Calculated properties

According to DFT (LDA), the (100) facet of monoclinic LaGa₃ [C2/m] (10.9 Å film) (remark: doubtful: it includes the strain energy of another functional's geometry) has a surface energy of 1.0 J/m^2.
According to DFT-HSE06, the (110) facet of tetragonal V₃Al [P4/mmm] (6.5 Å film) (remark: doubtful: it includes the strain energy of another functional's geometry) has a surface energy of 2.6 J/m^2.
At the PET-MAD-S 1.6 (machine-learned potential) level, the (010) surface of Sn2Te5 [C2/m] (10.7 Å film) shows a surface energy of 0.3 J/m^2.
At the r2SCAN+SOC level, the (101̄0) facet of hexagonal ScRhAs [P6̄2m] (5.7 Å film) (remark: doubtful: it includes the strain energy of another functional's geometry) shows a surface energy of 1.7 J/m^2.
At the vdW-DF-cx level, the (001) facet of orthorhombic NbMoSi [Pnma] (4.0 Å film) (remark: doubtful: it includes the strain energy of another functional's geometry) shows a surface energy of 2.9 J/m^2.
At the WC level, the (001) facet of tetragonal PdTeI [P4₂/mmc] (11.2 Å film) (remark: doubtful: it includes the strain energy of another functional's geometry) shows a surface energy of 0.2 J/m^2.
According to DFT-r2SCAN, the (110) facet of monoclinic Sc₂Zr₂O₇ [C2/m] (15.8 Å film) (remark: doubtful: the reference from which the result counts may be unsound) has a surface energy of 0.8 J/m^2.
According to mBEEF, the (001) facet of tetragonal RuGeSi [P4/nmm] (5.4 Å film) (remark: doubtful: it includes the strain energy of another functional's geometry) has a surface energy of 1.3 J/m^2.
At the r2SCAN+D3(BJ) level, the (100) facet of tetragonal Ti₄N₃ [I4/mmm] (6.3 Å film) shows a surface energy of 2.1 J/m^2.
At the DFT-r2SCAN level, the (101̄0) facet of rhombohedral In₃Se [R3̄m] (3.4 Å film) shows a surface energy of 0.3 J/m^2.
At the DFT-HSE06 level, the (112̄0) facet of rhombohedral LaAgSeTe [R3̄m] (11.8 Å film) shows a surface energy of 0.4 J/m^2.
According to DFT (LDA), the (110) facet of tetragonal Ti₅Ru₄Ga [P4/mmm] (8.7 Å film) (remark: doubtful: it includes the strain energy of another functional's geometry) has a surface energy of 2.7 J/m^2.
At the MS0 level, the (110) facet of tetragonal Au₈Sb [I4/mmm] (12.6 Å film) (remark: doubtful: it includes the strain energy of another functional's geometry) shows a surface energy of 1.1 J/m^2.
According to PET-OMat-S (machine-learned potential), the (001) surface of NiCuAl [Cmcm] (9.5 Å film) has a surface energy of 1.8 J/m^2.
At the DFT-r2SCAN level, the (110) facet of tetragonal Cr₅Al [P4/mmm] (6.1 Å film) (remark: doubtful) shows a surface energy of 2.4 J/m^2.
According to DFT-r2SCAN, the (110) facet of cubic SrLaCoH₆ [F4̄3m] (10.3 Å film) (remark: doubtful: it includes the strain energy of another functional's geometry) has a surface energy of 0.8 J/m^2.
According to r2SCAN+rVV10, the (101̄0) facet of trigonal Rh₅Co [P3̄m1] (6.9 Å film) (remark: doubtful: it includes the strain energy of another functional's geometry) has a surface energy of 2.8 J/m^2.
At the DFT-r2SCAN level, the (100) facet of tetragonal In₃PAs₂ [I4̄m2] (8.5 Å film) shows a surface energy of 0.6 J/m^2.
According to DFT-HSE06, the (101) facet of tetragonal V₅Ir₄Pt [P4/mmm] (10.7 Å film) (remark: doubtful: it includes the strain energy of another functional's geometry) has a surface energy of 2.7 J/m^2.
At the HSEsol level, the (110) facet of monoclinic Ni₃Te₂Se₄ [C2/m] (7.2 Å film) (remark: doubtful: it includes the strain energy of another functional's geometry) shows a surface energy of 0.8 J/m^2.
According to DFT-HSE06, the (100) facet of orthorhombic Rh₂Pt [Pnma] (8.1 Å film) (remark: doubtful: it includes the strain energy of another functional's geometry) has a surface energy of 2.4 J/m^2.
At the PET-OMat-S (machine-learned potential) level, the (010) surface of Sc5HfZn6 [Cmmm] (14.0 Å film) shows a surface energy of 1.2 J/m^2.
At the SCAN+rVV10 level, the (001) facet of orthorhombic MgLa₂ [Cmcm] (8.6 Å film) (remark: doubtful: it includes the strain energy of another functional's geometry) shows a surface energy of 0.9 J/m^2.
According to PBEsol+D3, the (100) surface of NaMg2InSe4 [I-42m] (6.2 Å film) (remark: doubtful: it includes the strain energy of another functional's geometry) has a surface energy of 0.8 J/m^2.